a mean-field microkinetic model on optB88-vdW//rev-vdW-DF2 (worse than guessing on published processes) predicts that thermal atomic layer deposition of Ir on Ir(111) from Ir(CH2CHCH2)3 and HCOOH, with Ir(CH2CHCH2)3 dosed first (doses: 10 Pa for 2 s then 100 Pa for 10 s, with 5 s purges) (remark: this model missed its lab check; the precursor already loosens a ligand as it lands; the model has no sink for the precursor's carbon, so any that stays limits growth; no growth of Ir, with solid C favoured; that may be false, as this functional puts deposition too far uphill) has a net number of Ir atoms deposited per unit area per cycle at 200 °C of 0.078 atoms/nm².